Computed values

crystal	case	theory	remark	¹⁷O quadrupole coupling constant (C_Q) [MHz]
amorphous-phase InGaZnO$_4$	O atom (bonded to 2 In, 1 Ga and 1 Zn; 2.61 Å from the defect) at an O vacancy holding one H (charge -1; as H on metal; the missing O was bonded to 3 In and 1 Ga; nearest metals In at 1.6 Å, In at 1.8 Å, In at 2.2 Å, Zn at 3.5 Å and Ga at 3.6 Å)	LAK on r2SCAN geometries	such values missed their lab check; a learned potential made the glass; metals trap two of the electrons, and in HSE06 such forms are almost never as stable as charge +1	-0.90